## a-InGaZnO₄, In atom (neighbours O at 2.06, 2.14, 2.16, 2.20 and 2.20 Å; H at 2.17 Å; nearest metal Ga at 2.97 Å; 2.17 Å from the defect) at an O vacancy holding one H (charge 0; as H on metal; the missing O was bonded to 3 In and 1 Zn; nearest metals Zn at 1.8 Å, In at 1.9 Å, In at 2.3 Å, In at 2.3 Å and Ga at 3.5 Å)
HSE06 on r²SCAN geometries results
remark: a learned potential made the glass; it may ionize in a larger cell; this form is never the stable one in HSE06
net s spin on the atom (in its PAW sphere): 0.009 electrons
net p spin on the atom (in its PAW sphere): 0.005 electrons
net d spin on the atom (in its PAW sphere): 0.003 electrons